Ca3GeO5 (space group P-43m), on the lattice of Sr3GeO5
functional: HSE
remark: doubtful
hole conductivity effective mass (directional harmonic mean): 2.548 mₑ

rock-salt SrO (space group Fm-3m), +2% biaxial strain in the (110) plane
functional: optB86b-vdW
hole conductivity effective mass (directional harmonic mean): 0.913 mₑ

Cd₂Cs₂Cu₂SSe₃ (space group Cm), uniaxial [100] strain of +1.5%
functional: r²SCAN
hole conductivity effective mass (directional harmonic mean): 1.422 mₑ
elastic strain energy: 0.465 meV per atom
uniaxial stress (tension positive): 0.334 GPa

MgPbS₂ (space group I-42d)
functional: r²SCAN
hole conductivity effective mass (directional harmonic mean): 0.768 mₑ

n-butane (C₄H₁₀)
functional: MGGAC
remark: doubtful
hole conductivity effective mass (directional harmonic mean): 3.310 mₑ

KCN (space group R3m)
functional: BLYP
hole conductivity effective mass (directional harmonic mean): 3.663 mₑ

Na2PdS2 (space group Cmc21)
functional: OFR2
hole conductivity effective mass (directional harmonic mean): 1.771 mₑ

CS₂ (space group P4₂/mnm), pressure: 0.5 GPa
functional: TM
remark: doubtful
hole conductivity effective mass (directional harmonic mean): 1.046 mₑ

O₅Ta₂ (space group C2/m)
functional: HSE06+D3(BJ)
remark: doubtful
hole conductivity effective mass (directional harmonic mean): 2.077 mₑ

Ca₈H₈SeTe₃ (space group C2/m)
functional: N12
remark: doubtful
hole conductivity effective mass (directional harmonic mean): 0.534 mₑ

Al₂As₃B₄PSb₂ (space group Cm), uniaxial [010] strain of +1.5%
functional: GGA-PBEsol
hole conductivity effective mass (directional harmonic mean): 0.257 mₑ
elastic strain energy: 2.107 meV per atom
uniaxial stress (tension positive): 2.517 GPa

LiS (space group I4/mmm)
functional: GGA-PBEsol
hole conductivity effective mass (directional harmonic mean): 0.775 mₑ

AsC₂Cl₄N₃ (space group Cmcm), at the lattice parameters of C₂Cl₄N₃P
functional: rVV10
remark: doubtful
hole conductivity effective mass (directional harmonic mean): 1.624 mₑ

Al₃B₂GaN₆ (space group P3m1), pressure: 10 GPa
functional: GLLB-SC
hole conductivity effective mass (directional harmonic mean): 0.783 mₑ

Al₄As₃In₂P₃ (space group P3m1), (0001) in-plane biaxial strain of -0.75%
functional: optPBE-vdW
hole conductivity effective mass (directional harmonic mean): 0.260 mₑ

CrF₆In (space group R-3)
functional: LDA+U
hole conductivity effective mass (directional harmonic mean): 3.958 mₑ
maximum local spin moment: 2.778 μB

BrCa₄ClH₆ (space group C2/m), uniaxial [010] strain of -1.5%
functional: GGA-PBEsol
hole conductivity effective mass (directional harmonic mean): 0.205 mₑ
elastic strain energy: 0.934 meV per atom
uniaxial stress (tension positive): -1.158 GPa

CsF₄Sb (space group C2)
functional: SCAN+rVV10
remark: doubtful
hole conductivity effective mass (directional harmonic mean): 4.825 mₑ

Cd2Zn4S5Te (space group P3), -3% biaxial strain in the (0001) plane
functional: r²SCAN
hole conductivity effective mass (directional harmonic mean): 0.414 mₑ
elastic strain energy: 17.56 meV per atom
direction-averaged in-plane stress σip (positive for tension): -4.058 GPa

Bi₂K₂MgRb₂ (space group R-3m), at the lattice parameters of Rb₂K₂CdBi₂
functional: SCAN
hole conductivity effective mass (directional harmonic mean): 1.377 mₑ

AgAlP₂S₅Se (space group P1)
functional: r²SCAN
hole conductivity effective mass (directional harmonic mean): 0.967 mₑ

As₂Br₃Fe₂N₃ (space group P1), at the lattice parameters of Fe₂P₂N₃Br₃
functional: DFT-LDA
remark: doubtful
hole conductivity effective mass (directional harmonic mean): 0.941 mₑ

C₅FeO₅ (space group C2/c), pressure: 2 GPa
functional: LDA+U
remark: doubtful
hole conductivity effective mass (directional harmonic mean): 4.832 mₑ

W2Mo2Se3Te5 (space group P3m1), -4.5% biaxial strain in the (0001) plane, other dimensions held
functional: rSCAN
hole conductivity effective mass (directional harmonic mean): 0.567 mₑ